Simulation summary

When the etch step (*Si)2(*SiCl)SiCl → the surface without it + SiCl2(g) (SiCl2 leaving, with its neighbour's Cl; once the site has reacted with 1 Cl2) on clean silicon (100) surface with buckled Si-Si dimers and p(2×2) periodicity (1.18 nm² supercell) is calculated with r2SCAN+rVV10 (remark: it's only for a move to another site; the saddle may be that of another motion), the zero-point correction to the activation barrier is -0.08 eV.

We ran transition-state theory on rev-vdW-DF2//r2SCAN+rVV10 on the reaction RuO3(OH)* + H2 → RuHO2(OH)2* on TiN(111), with a full layer of O in the places of the next N, and H on one O in three, carrying the product of O-H* + RuO4 → O* and (RuO4·H)* (0.93 nm² supercell, gas pressure 10 Pa) (remark: not checked against measurements; a structure isn't fully relaxed; includes a rearrangement of the surface; the adsorbed molecule has a nearly broken bond; the reference surface relaxed to a lower form) and found that its Arrhenius activation energy of the reaction from the adsorbed state (250 °C) is 1.12 eV, its log10 of the rate constant of the reaction from the adsorbed state in s⁻¹ (250 °C) is 2.6 and its log10 of the forward rate per site in s⁻¹, ignoring the reverse reaction (250 °C) is 0.5.

We ran r2SCAN on an O atom (bonded to 3 Ga; 3.95 Å from the defect) at interstitial H (charge -1; as H on metal; nearest metals Ga at 1.6 Å, Zn at 3.0 Å, In at 3.0 Å, Zn at 3.1 Å and Ga at 3.2 Å) in a-InGaZnO$_{4}$ (cooling rate 270 K/ps) (remark: such values missed their lab check; a learned potential made the glass; usually not the lowest form at this charge; includes a lasting rearrangement of the glass) and found that its quadrupole coupling C_Q of ¹⁷O is -4.30 MHz and its field-gradient asymmetry η is 0.82.

We ran optB88-vdW//rev-vdW-DF2 on Al(N(CH$_{3}$)$_{2}$)3 on Al-terminated RuAl(100) (remark: the same calculation in rev-vdW-DF2 missed its lab check) and found that its adsorption energy (negative if bound) is -3.05 eV and its formation energy (against Al(s), CH4(g), NH3(g) and H2(g)) is 1.57 eV.